First-principles data

Formula	Symmetry	Case	Method	Remark	Result
F6 Mn1 V1	R-3	-	HSE06 hybrid DFT	doubtful: it relaxed to a cell whose proportions differ from the given one's by over 8%	calculated band gap 2.76 eV
Mn2OSe	I-42d	-	PET-OMat-S (machine-learned potential)	not the ground state	volume 19.5 Å³/atom
Al1 C1 N1 Si1	P3m1	4 GPa	DD-PBE0	-	calculated smallest direct gap 5.685 eV
Al1 Ga6 Sb7	I-4m2	-	DFT (PBEsol)	-	elastic constant C33 81.00 GPa; elastic constant C44 38.91 GPa; Poisson's ratio (Hill average) 0.251; Vickers hardness (empirical estimate) 4.685 GPa; longitudinal speed of sound in a polycrystal 4.165 km/s; transverse speed of sound in a polycrystal 2.402 km/s